Computed values

formula; space group; theory; result
Pt3MoSe2Te6; P3m1; r2SCAN+rVV10; "density ρ 8.987 g/cm3; average distance from each atom to its closest neighbor 2.677 angstrom; cell length a 3.698 angstrom; cell length c 25.03 angstrom; average distance from the Pt site to its 6 nearest neighbors 2.655 angstrom"
Cs2CuAuCl6; I4/mmm; HSE06; "density ρ 4.008 g/cm3; average distance from each atom to its closest neighbor 2.552 angstrom; cell length a 7.441 angstrom; cell length c 11.06 angstrom"